{"formula": "polar orthorhombic (Pca21) Hf₀.₅Zr₀.₅O₂ with Ti on 6.25% of the cation sites", "case": "σ = 0, one Hf₁₅Zr₁₅Ti₂O₆₄ SQS supercell, coherent polarization reversal with polar/spacer layer exchange", "xc": "r2SCAN+rVV10", "remark": "this method missed its lab check; another path to the same state is lower; real films switch at far lower fields", "intrinsic coercive field from the path's steepest slope (forward) [MV/cm]": 13.3, "intrinsic coercive field from the path's steepest slope (backward) [MV/cm]": 13.5}
{"formula": "In-Ga-O in the amorphous phase (In:Ga at. ratio 1:1)", "case": "O atom (neighbours Ga at 1.82 Å (which has 4 O), Ga at 2.05 Å (5 O), In at 2.19 Å (5 O); 2.48 Å from the defect) at an O vacancy holding one H (charge -1; as H on metal; the missing O was bonded to 1 In and 2 Ga; nearest metals In at 1.5 Å, Ga at 1.7 Å, Ga at 2.7 Å, Ga at 3.5 Å and In at 3.7 Å)", "xc": "r2SCAN ΔSCF", "remark": "not checked against measurements; a learned potential made the glass; metals trap two of the electrons, and in HSE06 such forms are almost never as stable as charge +1; without the cell's charged background, about 0.2 eV higher per unit of positive charge", "core-level O 1s binding-energy shift (relative to its element's mean in the defect-free film) [eV]": -0.59}
{"formula": "scandium trialuminide", "sg": "Pm3̄m", "case": "isolated 4.95 nm thick (111) slab, 21-atomic-layer-thick film", "xc": "r2SCAN", "remark": "not checked against measurements", "excess energy over the bulk crystal (0 K) [eV/atom]": 0.058, "excess energy per nominal surface area (0 K) [J/m²]": 1.35}
{"formula": "zinc blende aluminum antimonide", "case": "P dopant on an Al site, N_defect = 1E+20 cm-3, zero defect charge", "xc": "HSE06 (partly with r2SCAN force constants) + T-matrix and Boltzmann transport", "remark": "the same calculation in r2SCAN missed its lab check; from a small supercell, whose images affect the defect strongly", "mean phonon-defect scattering rate from the force-constant change alone (0.5 THz) [ns⁻¹]": 0.77, "mean phonon-defect scattering rate from the force-constant change alone (1 THz) [ns⁻¹]": 30, "mean phonon-defect scattering rate from the force-constant change alone (1.5 THz) [ns⁻¹]": 230, "mean phonon-defect scattering rate from the force-constant change alone (2 THz) [ns⁻¹]": 80, "mean phonon-defect scattering rate from the force-constant change alone (3 THz) [ns⁻¹]": 51}
{"formula": "wurtzite aluminum nitride", "case": "C dopant on a N site", "xc": "HSE06", "distance from the C atom to its nearest neighbour, Al (charge +1) [Å]": 1.97, "displacement of the C atom from the lattice site (charge +1) [Å]": 0.08, "distance from the C atom to its nearest neighbour, Al (charge 0) [Å]": 1.94, "displacement of the C atom from the lattice site (charge 0) [Å]": 0.09}
{"formula": "α-alumina", "case": "Ir interstitial defect, total magnetization (μB): 1 for q = +2, 0 for q = +1", "xc": "r2SCAN", "remark": "such values missed their lab check", "relaxation energy (charge +2, from the geometry of charge +1) [eV]": 1.88, "Huang Rhys factor (charge +2, from the geometry of charge +1)": 65, "effective phonon energy (charge +2, along the +2/+1 configuration coordinate) [meV]": 24, "relaxation energy (charge +1, from the geometry of charge +2) [eV]": 1.91, "Huang Rhys factor (charge +1, from the geometry of charge +2)": 58, "effective phonon energy (charge +1, along the +2/+1 configuration coordinate) [meV]": 28}
{"formula": "clean AlN (112̄0)", "case": "reaction Si (adatom) + Al (top layer) → Si (top layer) + Al (adatom) (incorporation of an adatom), slab model with a 1.07 nm² lateral cell", "xc": "RPBE//r2SCAN+rVV10", "remark": "not checked against measurements; includes a rearrangement of the surface", "incorporation energy (negative if favourable) [eV]": -0.41}
{"formula": "GeH(GeH₃)(OH)-H oxidation at the Ge-H bond (Ge cluster model, oxidant: HO₂⁻, solvent: water)", "case": "with 3 extra water molecules treated explicitly, 1 mol L⁻¹ etchant, oxidation via a multistep mechanism", "xc": "ωB97M-V/SMD//B3LYP-D4", "remark": "this method missed its lab check; probably too high, as this functional overestimates saddles with a long O-O bond", "electronic energy of the second transition state relative to the separated reactants (H-O forms, Ge-H breaks and O-O breaks) [kJ/mol]": 63.1}
{"formula": "gas-phase negative ion formation via e⁻ + RhHF₂ → RhF₂⁻ + H", "xc": "PBE0-D3(BJ)//ωB97X-D3(BJ)", "remark": "not checked against measurements", "thermochemical threshold energy at 0 K [eV]": -0.40}
{"formula": "IrAl", "sg": "Pm-3m", "case": "antisite disorder, long-range order parameter 0.00, where 1 is ordered and 0 random", "xc": "PBEsol", "remark": "the lattice partly rebuilt itself on relaxing; a cell changed shape, which a film might not allow", "density of states at the Fermi level [states/(eV atom)]": 0.46, "energy above the perfect crystal [eV/atom]": 0.432}
{"formula": "amorphous AlOF", "case": "reaction Al(NMe2)* + F* + HNMe2(g) → Al(NMe2)2* + HF(g) at a top Al atom (originally bonded to 4 F and 2 O), in a rebuilt form of the surface, 1.39 nm² cell", "xc": "r2SCAN+rVV10", "remark": "not checked against measurements; one site of one small amorphous model", "reaction energy of the ligand's uptake [eV]": 0.94}
{"formula": "O vacancy near the interface of SiO₂ on polar 4H-SiC surfaces", "case": "3.5 Å into the amorphous SiO2 from interface 1, the Si face, (0001), of 4H-SiC against SiO2, total charge 0, reaction: Si-Si + H2 → Si-H + H-Si", "xc": "HSE06", "remark": "one path at one site in one model; not checked against measurements", "energy of the initial state relative to the neutral site alone and H2 in the gas [eV]": 0.12, "energy of the transition state relative to the neutral site alone and H2 in the gas [eV]": 2.03, "energy of the final state relative to the neutral site alone and H2 in the gas [eV]": -1.02}
{"formula": "gas-phase reaction SnCl3(OiPr) → SnCl2(OiPr) + Cl", "xc": "CCSD(T)//PBE0-D3(BJ)", "bond dissociation enthalpy at 298 K [kJ/mol]": 351.0}
{"formula": "bare Ru(0001) surface", "case": "N atom (in C2H6N; bonded to 2 C, and to 2 Ru of the surface) of reacted Sn(NMe2)4 (split into C6H18N3Sn (on Ru) and C2H6N (on Ru)), coverage 0.99 × 10¹⁴ cm⁻²", "xc": "r2SCAN+rVV10", "remark": "other products may be lower", "bond length N-C [Å]": 1.46, "shortest bond length N-Ru (to the surface) [Å]": 2.11, "longest bond length N-Ru (to the surface) [Å]": 2.21, "height above the adsorbate-free surface's top heavy atom [Å]": 1.8}
{"formula": "methylated amorphous SiO2 (a model of SiOCH), with 2.8 Si-CH3 and 1.4 OH per nm²", "case": "AlCl3 adsorbed on a full inhibitor layer of (dimethylamino)trimethylsilane (bound by SiMe3(NMe2) + H* → SiC3H9* + C2H7N; 0.7 per nm²), 1.45 nm² cell, gas at 10 Pa", "xc": "transition-state theory on HSE06-D3(BJ)//r2SCAN+rVV10", "remark": "not checked against measurements; one patch of a glass that a learned potential made; the slab may have a lower form; with estimated vibrations", "log10 of the equilibrium fractional coverage by the intact molecule, ignoring reactions (250 °C)": -2.3}
{"formula": "silicon dangling bond back-bonded to three silicon atoms near the interface of HfSiO₄ with Si(001)", "case": "0.6 Å into the Si from interface 1, the upper (001) face of Si against HfSiO4, total charge 0, reaction: Si• + H2 → Si-H + H", "xc": "LC-ωPBE", "remark": "one path at one site in one model; the released atom ends up bonded, not free; the products have a lower arrangement; the same calculation in HSE06 missed its lab check", "reverse barrier [eV]": 0.15, "reaction energy (final less initial state) [eV]": 0.88}
{"formula": "Si-for-Al and C-for-N co-substitution pair at the (213̄0) 180° domain wall of wurtzite-structure AlN", "case": "IDB* structure, kink-kink separation 2.5 cells, kink-mediated wall motion using the existing kinks, charge q = 0, defect at (0.333, 0.667, 0) + (-0.333, 0.333, 0) in nonpolar-parent fractional coordinates, areal density 1/(82 Å²) on the wall", "xc": "r2SCAN+rVV10", "remark": "not checked against measurements", "highest overall climb for the wall to pass the defect (easier direction) [eV]": 1.446, "highest overall climb for the wall to pass the defect (harder direction) [eV]": 1.515, "barrier for the same area of wall without the defect [eV]": 1.025}
{"formula": "TiCl₄ adsorption on fluorinated bixbyite In₂O₃(111), F coverage 10.1 nm⁻²", "case": "coverage 0.56 per nm², reacted: TiFCl4 (with F from the surface, on In and O)", "xc": "HSE06-D3//r2SCAN+rVV10", "remark": "not checked against measurements; one of several forms of this termination; other products may be lower", "reactive adsorption energy from the gas (negative if exothermic) [eV]": -2.01}
{"formula": "MoCp2 adsorbed on Mo(321)", "xc": "rev-vdW-DF2", "net Bader charge on the adsorbate [e]": -1.61, "work function change on adsorption (one adsorbate per 1.67 nm²) [eV]": -0.65, "highest harmonic wavenumber of the adsorbate [cm-1]": 3177}
{"formula": "gaseous Co(C2H4)2⁻", "case": "anion of: bis(ethylene)cobalt", "xc": "ωB97M-V//ωB97X-D3(BJ)", "ground-state spin multiplicity": 3}
{"formula": "CH₃N(C)CH₂CH(CH₃)O* + O* → CH₃N(C)CH₂CH(CH₂)O* + OH* step on the (111) surface of Ni", "xc": "r2SCAN+rVV10//rev-vdW-DF2", "remark": "the same calculation in rev-vdW-DF2 missed its lab check", "activation barrier from the separately adsorbed reactants [eV]": 1.72}
{"formula": "amorphous InGaZnO₄ surface with an OH density of 6.9 nm⁻²", "case": "reaction Hf(NMe2)4 → Hf(NMe2)3* + NMe2* (Hf(NMe2)4 = tetrakis(dimethylamido)hafnium), 1.16 nm² of surface per supercell", "xc": "r2SCAN+rVV10", "remark": "one patch of a glass that a learned potential made; the slab has a lower form", "length of the new Hf-O bond in the product [Å]": 2.11, "length of the new N-Ga bond in the product [Å]": 1.90}
{"formula": "clean copper (100) surface", "case": "ordered monolayer of the thiol C8H18S (R-SH → RS* + ½ H2, R = octyl), Γ = 5.26 molecules nm⁻², 2/cell", "xc": "r2SCAN+rVV10 on rev-vdW-DF2 geometries", "remark": "this kind of calculation missed its lab check; without the metal adatoms that real thiolates bind; such changes were mostly too negative", "change in work function on coating [eV]": -1.80}
{"formula": "interstitial O₂ in amorphous InGaZnO_x (In:Ga:Zn = 1:3:2)", "case": "at the edge of a void, where it stays an S = 1 O₂ molecule at net charge 0, neither O attached to a metal atom", "xc": "HISS", "remark": "a learned potential made the glass; not checked against measurements, and a related check on crystals missed; one site in one model", "effective correlation energy U [eV]": -0.68}
{"formula": "non-crystalline HfAl₂O₅", "case": "one He atom, transition state, bottleneck of one cell, ring atoms: 4 Al, 2 Hf and 6 O, center to nearest atom of unperturbed glass: 1.83 Å, shortest contact: 2.07 Å for He–O", "xc": "r2SCAN+rVV10", "remark": "a learned potential made the glass", "harmonic wavenumber of the guest with the glass held still (highest mode) [cm-1]": 710, "harmonic wavenumber of the guest with the glass held still (2nd highest mode) [cm-1]": 510}
{"formula": "diamond-cubic germanium", "sg": "Fd3̄m", "case": "Sb–vacancy pair (E center) (V_Ge–Sb_Ge), total magnetization (μB): 1 for q = -2, 0 for q = -3", "xc": "HSE06 + one-dimensional multiphonon theory", "remark": "less sure for a partly filled level; depends on the cell's size; other routes probably dominate; such values missed their lab check badly, and real capture can be far faster", "direct multiphonon capture cross-section at 300 K (electron capture at charge -2) [cm²]": 1.3e-18, "direct multiphonon capture cross-section at 150 K (electron capture at charge -2) [cm²]": 2.5e-20, "direct multiphonon capture cross-section at 450 K (electron capture at charge -2) [cm²]": 6.4e-18, "direct multiphonon capture coefficient at 300 K (electron capture at charge -2) [cm³/s]": 3.3e-11, "activation energy of the capture cross-section near 300 K (electron capture at charge -2) [eV]": 0.12}
{"formula": "amorphous SiO₂ containing one OH for every six silicon atoms (simulated as Si₃₆O₇₅H₆)", "case": "reaction Si-O + HCl → Si-Cl + H-O of one molecule with one Si-O bond, 3 typical bonds, averaged", "xc": "rev-vdW-DF2 on r2SCAN+rVV10 geometries", "remark": "barely checked against measurements; the glass is a bond-switching model; probably about 0.2 eV too low, to judge by coupled cluster on molecules; at some sites the attacked bond doesn't fully break; at some sites it includes a lasting rearrangement of the glass", "transition-state energy (relative to the free gas and the empty glass) [eV]": 1.65}
{"formula": "(0001) surface of β-Si₃N₄ covered by 6.0 NH₂ and 6.0 NH per nm²", "case": "reaction N-SiH(NMe2)2* + H → N-SiH(NMe2)(NMeCH2)* + H2 (hydrogen abstraction by a radical; following N-H* + SiH(NMe2)3 → N-SiH(NMe2)2* + HNMe2; the grafted Si is bonded to one NH of the surface), slab model with a 1.50 nm² lateral cell", "xc": "transition-state theory on ωB97M-V//r2SCAN+rVV10", "remark": "not checked against measurements", "log10 of the rate of crossing the barrier in s⁻¹ (from the gas at 1 Torr, per free site, 100 °C)": 3.3, "log10 of the rate of crossing the barrier in s⁻¹ (from the gas at 1 Torr, per free site, 200 °C)": 3.7, "log10 of the rate of crossing the barrier in s⁻¹ (from the gas at 1 Torr, per free site, 300 °C)": 4.0, "log10 of the rate of crossing the barrier in s⁻¹ (from the gas at 1 Torr, per free site, 400 °C)": 4.2}
{"formula": "pair of neutral Cr and Sn atoms in vacuum", "case": "lowest electronic state found, classical scattering, repulsive part of the potential, vs. center-of-mass energy", "xc": "scalar-relativistic CCSD(T)", "remark": "not checked against measurements; less sure, as one determinant describes the pair poorly", "momentum-transfer cross section (at 100 eV) [Å²]": 4.56, "momentum-transfer cross section (at 300 eV) [Å²]": 2.77, "momentum-transfer cross section (at 1000 eV) [Å²]": 1.44, "momentum-transfer cross section (at 3000 eV) [Å²]": 0.759}
{"formula": "amorphous In-Ga-Zn oxide (In:Ga:Zn = 10:1:1)", "case": "Zn atom (neighbours O at 1.91, 1.96, 2.02 and 2.08 Å; nearest metal In at 3.06 Å; 2.66 Å from the defect) at interstitial H (charge +1; as a hydroxyl; nearest metals In at 2.5 Å, In at 2.7 Å, Zn at 2.7 Å, In at 2.9 Å and In at 3.1 Å)", "xc": "HSE06 on r2SCAN geometries", "remark": "such values missed their lab check; a learned potential made the glass", "quadrupole coupling C_Q of ⁶⁷Zn [MHz]": 36.4, "field-gradient asymmetry η": 0.71}
{"formula": "Ge–H bond cleavage in GeF₃-H by HF₂⁻ in aqueous solution", "case": "associative attack at 1 molar etchant, with 3 more water molecules included explicitly", "xc": "r2SCAN-D4/SMD//B3LYP-D4", "remark": "this method missed its lab check", "Gibbs energy of the reactant complex relative to the separated reactants (25 °C) [kJ/mol]": 28.6, "Gibbs energy of the first intermediate relative to the separated reactants (adduct, 25 °C) [kJ/mol]": -28.4, "Gibbs energy of the second transition state relative to the separated reactants (Ge-F forms and H transfer, 25 °C) [kJ/mol]": -18.3, "Gibbs energy of the second intermediate relative to the separated reactants (adduct, 25 °C) [kJ/mol]": -33.5, "Gibbs energy of the third transition state relative to the separated reactants (Ge-H breaks and H transfer, 25 °C) [kJ/mol]": 11.0, "Gibbs energy of the product complex relative to the separated reactants (25 °C) [kJ/mol]": -90.8}
{"formula": "rock salt magnesium oxide", "case": "Cd dopant on a Mg site, uncharged", "xc": "r2SCAN + T-matrix and Boltzmann transport", "remark": "this method missed its lab check", "threshold defect concentration (lowering the lattice thermal conductivity at 300 K by 10%) [cm⁻³]": 2.6e+19, "threshold defect concentration (lowering the lattice thermal conductivity at 300 K by 50%) [cm⁻³]": 4.5e+20}